{"compound": "hexagonal GaN", "system": "lithium-iron pair (Li_i–Fe_Ga), charge +1, spin 5/2, about Cs symmetry, nucleus: Ga with 4 N at 1.94 to 1.95 Å, 3.19 Å from the atom with the most spin, mean of 2 alike, the higher in isotropic coupling's size of 2 such", "method": "HSE06 hybrid DFT", "remark": "the isotropic part lacks core polarization", "isotropic hyperfine parameter a(⁶⁹Ga) [MHz]": 6.21, "b(⁶⁹Ga) (axial hf term, A∥ = a + 2b) [MHz]": 0.98}